Calculated properties

When the CuGaSe2(103) (I-42d)/CuInS2(103) (I-42d) heterointerface, coincidence cell 3 is calculated with DFT-HSE06 (remark: not checked against measurements), the valence offset (film less substrate) is 0.21 eV and the conduction offset (film less substrate) is 0.39 eV.

We ran r2SCAN+rVV10 with HSE06 band edges on the BiInO3(010) (Pna2_1)/CaB2O4(001) (Pbcn) heterointerface and found that its valence offset (film less substrate) is 1.21 eV.

When the Ca4P2O(001) (I4/mmm)/CsH(100) (Fm-3m) heterointerface is calculated with r2SCAN+rVV10 with HSE06 band edges, the valence offset (film less substrate) is 1.87 eV and the conduction offset (film less substrate) is 0.69 eV.

When the CaCd2Sb2(0001) (P-3m1)/RbTbS2(0001) (R-3m) heterointerface is calculated with r2SCAN+rVV10 with HSE06 band edges (remark: 4f levels left out), the valence offset (film less substrate) is -0.30 eV and the conduction offset (film less substrate) is -2.84 eV.

When the InGaAs2(112) (P-4m2) [zincblende (110)]/AlGaAs2(112) (P-4m2) [zincblende (110)] heterointerface, coincidence cell 2 is calculated with r2SCAN+rVV10 (remark: not checked against measurements), the valence offset (film less substrate) is 0.36 eV and the conduction offset (film less substrate) is -0.78 eV.

We ran r2SCAN+rVV10 with HSE06 band edges on Fm-3m PbS(100) on P-31m CdAs2O6(10-12) and found that its valence offset (film less substrate) is 3.44 eV.

When P-4m2 Si3Ge(112) [diamond structure (110)] on F-43m GaP(110) is calculated with r2SCAN+rVV10 with HSE06 band edges (remark: not checked against measurements), the valence offset (film less substrate) is 0.67 eV and the conduction offset (film less substrate) is -0.72 eV.

We ran r2SCAN+rVV10 with HSE06 band edges on the BN(0001) (P6_3/mmc)/SnSe2(0001) (P-3m1) heterointerface and found that its valence offset (film less substrate) is -0.45 eV and its conduction offset (film less substrate) is 3.80 eV.